Computed values

## restructured clean β-Si3N4(0001) after a surface hydrogen uptake of 4.0 atoms nm⁻², 1.50 nm² surface cell
HSE06//r2SCAN+rVV10 results
vacuum-level shift ΔE_vac from the unmodified surface, with the slab-interior potential as reference: -1.00 eV

## (2×1)-reconstructed Si(100) carrying one H on every dimer atom and 2.5 adsorbed HF/nm², 1.18 nm² surface cell
RPBE//r2SCAN+rVV10 results
remark: a rebuilt layer, which a real surface needn't reach; r2SCAN+rVV10 missed its lab check on level shifts
vacuum-level shift ΔE_vac from the unmodified surface, with the slab-interior potential as reference: 0.37 eV